Calculated properties

With r²SCAN with semicore states, we obtain for an O atom (bonded to 2 Ga and 1 Zn at 1.86 to 2.00 Å) in low-density amorphous structure of InGaZnO4 at 5.53 grams per cubic centimetre (defect-free, quenched sample 2) (remark: such values missed their lab check; a learned potential made the glass) a ¹⁷O C_Q of 4.28 MHz.